Simulation summary

## HfVF₆ (space group No. 225), on the lattice of HfNbF6
LDA results
net magnetic moment: 0.38 μB/atom

## CuNiO₂ (space group No. 12), +0.5% biaxial strain in the (001) plane
N12 results
net magnetic moment: 0.25 μB/atom

## VPd₂Pt (space group No. 123)
r2SCAN results
net magnetic moment: 0.33 μB/atom

## MnCo (space group No. 221)
LDA results
net magnetic moment: 1.95 μB/atom

## 1T-vanadium(IV) sulfide (space group No. 164)
r²SCAN+D3(BJ)+SOC results
net magnetic moment: 0.32 μB/atom

## FeRh₂In (space group No. 123), at 3 GPa
PBEsol results
net magnetic moment: 1.05 μB/atom

## RhAuAg4 (space group Pmmm)
BLYP results
net magnetic moment: 0.07 μB/atom

## CoRh₂Au (space group No. 119)
PBEsol+SOC results
net magnetic moment: 0.79 μB/atom

## CaMnCr₄Se₈ (space group No. 216), -0.5% uniaxial strain along [111]
HSE06 results
net magnetic moment: 1.21 μB/atom

## InMnVBr6 (space group P312)
r2SCAN results
net magnetic moment: 0.78 μB/atom

## Gd₂BiO₂ (space group No. 139), +1% uniaxial strain along [001]
r2SCAN results
net magnetic moment: 2.80 μB/atom

## Mn₃Rh (space group No. 221), +2.25% biaxial strain in the (001) plane, other dimensions held
HSE06 results
net magnetic moment: 1.91 μB/atom

## Fe₅Ir (space group No. 12)
vdW-DF-cx results
net magnetic moment: 2.13 μB/atom

## vanadium(IV) telluride (space group No. 160)
r2SCAN results
net magnetic moment: 0.33 μB/atom

## Sr₂Fe₂OS₂Cl₂ (space group No. 139)
v2-sregTM results
net magnetic moment: 0.88 μB/atom

## BaMnP (space group No. 129)
HSE06 results
remark: doubtful: it relaxed to a cell whose proportions differ from the given one's by over 8%
net magnetic moment: 1.34 μB/atom